near-interface N_O in an a-SiO2/a-InGaZnO4 stack (5.5 Å into the amorphous SiO2 from interface 1, at a site bonded to 2 Si) was studied in r²SCAN (remark: one site in one model; shallow levels aren't counted; a charge that is stable in HSE06 wasn't tried in r2SCAN), where its stable charge with the Fermi level at the VBM of amorphous InGaZnO4 equals 2 e and its stable charge with the Fermi level at the CBM of amorphous InGaZnO4 equals 0.00 e.